crystal & case & functional & remark & result \\
\hline
non-crystalline Si3N4 with 4.3 surface NH2 and 4.3 surface NH per square nanometer & reaction N-H* + PH2(tBu) → N-PH2* + isobutane (PH2(tBu) = (tert-butyl)phosphine), 1.16 nm² supercell, gas pressure 10 Pa & transition-state theory on HSE06-D3(BJ)//r²SCAN+rVV10 & r2SCAN+rVV10 missed its lab check on sticking probabilities; its edge-sharing tetrahedra may be unusually reactive; one patch of a glass that a learned potential made; the slab has a lower form; with estimated vibrations & log10 of the net rate per site in s⁻¹, ignoring competing reactions (150 °C) -27.1; log10 of the net rate per site in s⁻¹, ignoring competing reactions (250 °C) -22.0; log10 of the net rate per site in s⁻¹, ignoring competing reactions (350 °C) -18.6; log10 of the net rate per site in s⁻¹, ignoring competing reactions (450 °C) -16.1 \\
methylated a-SiO2 (SiOCH model) with 2.8 Si-CH3 and 1.4 OH per nm² & reaction Ru(tmm)(CO)3 → Ru(tmm)(CO)2* + CO (Ru(tmm)(CO)3 = tricarbonyl(trimethylenemethane)ruthenium) at a full inhibitor layer of HCOOH (bound by HCOOH + OH* → CHO2* + H2O; 1.4 per nm²), less one molecule per cell,, 1.45 nm² supercell, gas pressure 10 Pa & transition-state theory on rev-vdW-DF2//r²SCAN+rVV10 & not checked against measurements; an unconfirmed saddle; one patch of a glass that a learned potential made; the slab may have a lower form; with estimated vibrations & log10 of the net rate per site in s⁻¹, ignoring competing reactions (150 °C) -17.1; log10 of the net rate per site in s⁻¹, ignoring competing reactions (250 °C) -14.0; log10 of the net rate per site in s⁻¹, ignoring competing reactions (350 °C) -11.8 \\